Simulation summary

scalar-relativistic PBE0 gives an isolated pair of neutral F and Te atoms (lowest electronic state found, head-on collision, by centre-of-mass energy) (remark: not checked against measurements) a distance of closest approach (at 1 eV) of 1.493 Å, a distance of closest approach (at 3 eV) of 1.440 Å, a distance of closest approach (at 10 eV) of 1.323 Å, a distance of closest approach (at 30 eV) of 1.162 Å, a distance of closest approach (at 100 eV) of 0.943 Å and a distance of closest approach (at 300 eV) of 0.709 Å.

scalar-relativistic PBE0 predicts that a two-atom system of uncharged Kr and Hf in free space (lowest electronic state found, head-on collision, vs. center-of-mass energy) (remark: not checked against measurements; lacks spin-orbit coupling, which matters here) has a distance of closest approach (at 1 eV) of 2.458 Å, a distance of closest approach (at 3 eV) of 2.137 Å, a distance of closest approach (at 10 eV) of 1.802 Å, a distance of closest approach (at 30 eV) of 1.502 Å and a distance of closest approach (at 100 eV) of 1.188 Å.

scalar-relativistic LDA predicts that an isolated pair of neutral Al and Sb atoms (lowest electronic state found, head-on collision, by centre-of-mass energy) (remark: not checked against measurements) has a distance of closest approach (at 1 eV) of 1.842 Å, a distance of closest approach (at 3 eV) of 1.745 Å, a distance of closest approach (at 10 eV) of 1.553 Å, a distance of closest approach (at 30 eV) of 1.303 Å, a distance of closest approach (at 100 eV) of 1.014 Å and a distance of closest approach (at 300 eV) of 0.783 Å.

scalar-relativistic ωB97M-V predicts that a two-atom system of uncharged N and Cd in free space (lowest electronic state found, head-on collision, vs. center-of-mass energy) (remark: not checked against measurements) has a distance of closest approach (at 1 eV) of 1.820 Å, a distance of closest approach (at 3 eV) of 1.615 Å, a distance of closest approach (at 10 eV) of 1.362 Å, a distance of closest approach (at 30 eV) of 1.119 Å, a distance of closest approach (at 100 eV) of 0.856 Å and a distance of closest approach (at 300 eV) of 0.644 Å.

scalar-relativistic PBE0 gives a two-atom system of uncharged He and Na in free space (lowest electronic state found, head-on collision, vs. center-of-mass energy) (remark: not checked against measurements) a distance of closest approach (at 1 eV) of 1.577 Å, a distance of closest approach (at 3 eV) of 1.288 Å, a distance of closest approach (at 10 eV) of 1.006 Å, a distance of closest approach (at 30 eV) of 0.753 Å, a distance of closest approach (at 100 eV) of 0.453 Å and a distance of closest approach (at 300 eV) of 0.2723 Å.

scalar-relativistic LDA predicts that a system of two uncharged Sn atoms in free space (lowest electronic state found, head-on collision, vs. center-of-mass energy) (remark: not checked against measurements) has a distance of closest approach (at 1000 eV) of 0.726 Å and a distance of closest approach (at 3000 eV) of 0.526 Å.

scalar-relativistic Hartree-Fock gives a two-atom system of uncharged Li and Mg in free space (lowest electronic state found, head-on collision, vs. center-of-mass energy) (remark: not checked against measurements) a distance of closest approach (at 1 eV) of 2.198 Å, a distance of closest approach (at 3 eV) of 1.728 Å, a distance of closest approach (at 10 eV) of 1.172 Å, a distance of closest approach (at 30 eV) of 0.832 Å, a distance of closest approach (at 100 eV) of 0.572 Å and a distance of closest approach (at 300 eV) of 0.3564 Å.

scalar-relativistic PBE0 gives a two-atom system of uncharged La and W in free space (lowest electronic state found, head-on collision, vs. center-of-mass energy) (remark: not checked against measurements) a distance of closest approach (at 1000 eV) of 0.757 Å and a distance of closest approach (at 3000 eV) of 0.560 Å.

scalar-relativistic ωB97M-V predicts that a two-atom system of uncharged Sc and Sb in free space (lowest electronic state found, head-on collision, vs. center-of-mass energy) (remark: not checked against measurements) has a distance of closest approach (at 1000 eV) of 0.607 Å and a distance of closest approach (at 3000 eV) of 0.4178 Å.

scalar-relativistic LDA gives an isolated pair of neutral Be and Pb atoms (lowest electronic state found, head-on collision, by centre-of-mass energy) (remark: not checked against measurements; lacks spin-orbit coupling, which matters here) a distance of closest approach (at 1 eV) of 1.740 Å, a distance of closest approach (at 3 eV) of 1.620 Å, a distance of closest approach (at 10 eV) of 1.394 Å, a distance of closest approach (at 30 eV) of 1.126 Å and a distance of closest approach (at 100 eV) of 0.845 Å.

scalar-relativistic ωB97M-V gives a two-atom system of uncharged S and Cs in free space (lowest electronic state found, head-on collision, vs. center-of-mass energy) (remark: not checked against measurements) a distance of closest approach (at 1000 eV) of 0.586 Å and a distance of closest approach (at 3000 eV) of 0.3936 Å.

scalar-relativistic r2SCAN predicts that a two-atom system of uncharged V and Y in free space (lowest electronic state found, head-on collision, vs. center-of-mass energy) (remark: not checked against measurements; r2SCAN's free V atom has a configuration that isn't the lowest in CCSD(T)) has a distance of closest approach (at 1 eV) of 1.782 Å, a distance of closest approach (at 3 eV) of 1.668 Å, a distance of closest approach (at 10 eV) of 1.487 Å, a distance of closest approach (at 30 eV) of 1.283 Å, a distance of closest approach (at 100 eV) of 1.032 Å and a distance of closest approach (at 300 eV) of 0.805 Å.

scalar-relativistic PBE0 predicts that a two-atom system of uncharged O and In in free space (lowest electronic state found, head-on collision, vs. center-of-mass energy) (remark: not checked against measurements) has a distance of closest approach (at 1 eV) of 1.484 Å, a distance of closest approach (at 3 eV) of 1.429 Å, a distance of closest approach (at 10 eV) of 1.307 Å, a distance of closest approach (at 30 eV) of 1.134 Å, a distance of closest approach (at 100 eV) of 0.891 Å and a distance of closest approach (at 300 eV) of 0.671 Å.

scalar-relativistic r2SCAN gives an isolated pair of neutral Cl and Mn atoms (lowest electronic state found, head-on collision, by centre-of-mass energy) (remark: not checked against measurements) a distance of closest approach (at 1000 eV) of 0.4727 Å and a distance of closest approach (at 3000 eV) of 0.3149 Å.

scalar-relativistic PBE0 gives a two-atom system of uncharged Ne and Cd in free space (lowest electronic state found, head-on collision, vs. center-of-mass energy) (remark: not checked against measurements) a distance of closest approach (at 1 eV) of 2.131 Å, a distance of closest approach (at 3 eV) of 1.805 Å, a distance of closest approach (at 10 eV) of 1.493 Å, a distance of closest approach (at 30 eV) of 1.239 Å, a distance of closest approach (at 100 eV) of 0.963 Å and a distance of closest approach (at 300 eV) of 0.713 Å.

scalar-relativistic PBE0 predicts that an isolated pair of neutral Ne and Ir atoms (lowest electronic state found, head-on collision, by centre-of-mass energy) (remark: not checked against measurements) has a distance of closest approach (at 300 eV) of 0.732 Å, a distance of closest approach (at 1000 eV) of 0.520 Å and a distance of closest approach (at 3000 eV) of 0.3562 Å.

scalar-relativistic CCSD(T) predicts that a two-atom system of uncharged Rb and Ru in free space (lowest electronic state found, head-on collision, vs. center-of-mass energy) (remark: not checked against measurements) has a distance of closest approach (at 1 eV) of 2.080 Å, a distance of closest approach (at 3 eV) of 1.868 Å, a distance of closest approach (at 10 eV) of 1.641 Å, a distance of closest approach (at 30 eV) of 1.412 Å, a distance of closest approach (at 100 eV) of 1.141 Å and a distance of closest approach (at 300 eV) of 0.905 Å.

scalar-relativistic CCSD(T) gives a two-atom system of uncharged Te and Tl in free space (lowest electronic state found, head-on collision, vs. center-of-mass energy) (remark: not checked against measurements) a distance of closest approach (at 300 eV) of 1.045 Å.

scalar-relativistic PBE0 predicts that an isolated pair of neutral Ga and Se atoms (lowest electronic state found, head-on collision, by centre-of-mass energy) (remark: not checked against measurements) has a distance of closest approach (at 1 eV) of 1.690 Å, a distance of closest approach (at 3 eV) of 1.624 Å, a distance of closest approach (at 10 eV) of 1.476 Å, a distance of closest approach (at 30 eV) of 1.274 Å, a distance of closest approach (at 100 eV) of 1.017 Å and a distance of closest approach (at 300 eV) of 0.803 Å.

scalar-relativistic r2SCAN predicts that an isolated pair of neutral Si and Cl atoms (lowest electronic state found, head-on collision, by centre-of-mass energy) (remark: not checked against measurements) has a distance of closest approach (at 1 eV) of 1.543 Å, a distance of closest approach (at 3 eV) of 1.489 Å, a distance of closest approach (at 10 eV) of 1.363 Å, a distance of closest approach (at 30 eV) of 1.180 Å, a distance of closest approach (at 100 eV) of 0.904 Å and a distance of closest approach (at 300 eV) of 0.636 Å.

scalar-relativistic LDA predicts that a two-atom system of uncharged Mo and La in free space (lowest electronic state found, head-on collision, vs. center-of-mass energy) (remark: not checked against measurements) has a distance of closest approach (at 1 eV) of 1.746 Å, a distance of closest approach (at 3 eV) of 1.700 Å, a distance of closest approach (at 10 eV) of 1.594 Å, a distance of closest approach (at 30 eV) of 1.431 Å, a distance of closest approach (at 100 eV) of 1.197 Å and a distance of closest approach (at 300 eV) of 0.961 Å.

scalar-relativistic Hartree-Fock gives a two-atom system of uncharged Rh and Ir in free space (lowest electronic state found, head-on collision, vs. center-of-mass energy) (remark: not checked against measurements; lacks spin-orbit coupling, which matters here) a distance of closest approach (at 3 eV) of 1.977 Å, a distance of closest approach (at 10 eV) of 1.703 Å, a distance of closest approach (at 30 eV) of 1.444 Å and a distance of closest approach (at 100 eV) of 1.185 Å.

scalar-relativistic Hartree-Fock predicts that a two-atom system of uncharged Fe and Ta in free space (lowest electronic state found, head-on collision, vs. center-of-mass energy) (remark: not checked against measurements) has a distance of closest approach (at 300 eV) of 0.840 Å, a distance of closest approach (at 1000 eV) of 0.636 Å and a distance of closest approach (at 3000 eV) of 0.4606 Å.

scalar-relativistic LDA gives a two-atom system of uncharged O and Sr in free space (lowest electronic state found, head-on collision, vs. center-of-mass energy) (remark: not checked against measurements) a distance of closest approach (at 1 eV) of 1.378 Å, a distance of closest approach (at 3 eV) of 1.330 Å, a distance of closest approach (at 10 eV) of 1.213 Å, a distance of closest approach (at 30 eV) of 1.048 Å, a distance of closest approach (at 100 eV) of 0.840 Å and a distance of closest approach (at 300 eV) of 0.640 Å.